Calculated properties

TiWMn4 (F-43m) / TASK / DOS near EF (about ±0.2 eV): 1.376 states/eV per atom
GeBiS (C2/m) / HSE06 / DOS near EF (about ±0.2 eV): 0.085 states/eV per atom
Hg2Cd2S3Te (P4mm) / PBEsol+D3(BJ) / DOS near EF (about ±0.2 eV): 0.171 states/eV per atom
Mn5Pd (P-3m1) / N12 (remark: doubtful) / DOS near EF (about ±0.2 eV): 1.473 states/eV per atom
2H-NbSe2 / r²SCAN+D3(BJ) (remark: doubtful: a label or description may not fit the structure that was computed) / DOS near EF (about ±0.2 eV): 0.927 states/eV per atom / Voigt–Reuss–Hill shear modulus: 23.12 GPa / VRH-averaged elastic modulus E: 59.61 GPa / elastic stiffness c11: 152.1 GPa / elastic stiffness c12: 53.01 GPa / elastic stiffness c13: 10.39 GPa; vs experiment: C11 106 GPa, C12 14 GPa, C13 31 GPa
NiPdSi2 (P4mm) / mTASK / DOS near EF (about ±0.2 eV): 0.245 states/eV per atom / average Fermi velocity: 7.132 10⁵ m/s
CsTcF6 (R-3m), +3% biaxial strain in the (0001) plane, other dimensions held / r²SCAN (remark: doubtful: the average over energy may be far from the value at the Fermi level itself, and can even change the other way) / DOS near EF (about ±0.2 eV): 1.990 states/eV per atom
CrPd3Rh5 (Imm2) / PBEsol / DOS near EF (about ±0.2 eV): 1.140 states/eV per atom / DOS spin polarization near EF: 10.97 % / maximum site-projected spin moment: 1.047 μ_B